Within PBEsol+DMFT, NbPt4Se8Te2 in P3m1 (at 2 GPa) is found to have a highest long-lived on-site d-electron moment in the paramagnetic (PM) phase of 0.288 Bohr magnetons, a largest instantaneous d-shell magnetic moment of 1.770 Bohr magnetons and a m*/m_band of 1.111.
Within PBEsol+DMFT, LaRhNiSnSb in P4/nmm is found to have a highest long-lived on-site d-electron moment in the paramagnetic (PM) phase of 0.152 Bohr magnetons, a largest instantaneous d-shell magnetic moment of 1.177 Bohr magnetons and a m*/m_band of 1.157.
Within PBEsol+DMFT, LuO6RuSr2 in P4/mmm, tetragonal (remark: not the ground state) is found to have a highest long-lived on-site d-electron moment in the paramagnetic (PM) phase of 2.251 Bohr magnetons and a largest instantaneous d-shell magnetic moment of 2.594 Bohr magnetons.
Within PBEsol+DMFT, Al4LuNb2 in I4/mmm, tetragonal is found to have a highest long-lived on-site d-electron moment in the paramagnetic (PM) phase of 0.050 Bohr magnetons, a largest instantaneous d-shell magnetic moment of 1.752 Bohr magnetons and a m*/m_band of 1.071.
Within PBEsol+DMFT, MnNiO7V2 in C2, monoclinic (uniaxial [001] strain of -4.5%, laterally clamped) (remark: not the ground state) is found to have a highest long-lived on-site d-electron moment in the paramagnetic (PM) phase of 4.751 Bohr magnetons and a largest instantaneous d-shell magnetic moment of 4.777 Bohr magnetons.
Within PBEsol+DMFT, Ni2Mo3O8 in P63mc (-1% uniaxial strain along [0001]) (remark: doubtful: a label or description may not fit the structure that was computed) is found to have a highest long-lived on-site d-electron moment in the paramagnetic (PM) phase of 1.870 Bohr magnetons and a largest instantaneous d-shell magnetic moment of 1.919 Bohr magnetons.
Mn3Fe3Co2Ni2 in P4mm (-2.25% biaxial strain in the (001) plane) was studied in PBEsol+DMFT, where its highest long-lived on-site d-electron moment in the paramagnetic (PM) phase equals 1.550 Bohr magnetons, its largest instantaneous d-shell magnetic moment equals 2.317 Bohr magnetons and its m*/m_band equals 2.320.
Within PBEsol+DMFT, MoSeTe3Zr in P3m1, trigonal is found to have a highest long-lived on-site d-electron moment in the paramagnetic (PM) phase of 0.095 Bohr magnetons, a largest instantaneous d-shell magnetic moment of 1.834 Bohr magnetons and a m*/m_band of 1.025.
Within PBEsol+DMFT, FeMnSi2Y in F222, orthorhombic (I-4m2-ordered) is found to have a highest long-lived on-site d-electron moment in the paramagnetic (PM) phase of 2.037 Bohr magnetons and a largest instantaneous d-shell magnetic moment of 2.613 Bohr magnetons.
BaMnAs2 in I4/mmm (at 1.5 GPa) was studied in PBEsol+DMFT, where its highest long-lived on-site d-electron moment in the paramagnetic (PM) phase equals 4.282 Bohr magnetons and its largest instantaneous d-shell magnetic moment equals 4.369 Bohr magnetons.
Within PBEsol+DMFT, CoMgMn2 in F-43m, cubic (keeping the Mn2CoAl lattice) is found to have a highest long-lived on-site d-electron moment in the paramagnetic (PM) phase of 1.878 Bohr magnetons, a largest instantaneous d-shell magnetic moment of 2.605 Bohr magnetons and a m*/m_band of 3.311.
Co2NiPt2 in Imm2, orthorhombic (-2.25% biaxial strain parallel to (001)) was studied in PBEsol+DMFT, where its highest long-lived on-site d-electron moment in the paramagnetic (PM) phase equals 1.108 Bohr magnetons, its largest instantaneous d-shell magnetic moment equals 1.724 Bohr magnetons and its m*/m_band equals 2.436.